| Compound | Symmetry | Method | Remark | E_mix (ref. Sr₃SiCl₂ and Pb₃SiCl₂, both Immm) [meV atom⁻¹] |
|---|---|---|---|---|
| monoclinic SrPb₂SiCl₂ | C2/m | LDA | doubtful: it includes the strain energy of another functional's geometry | -137.4 |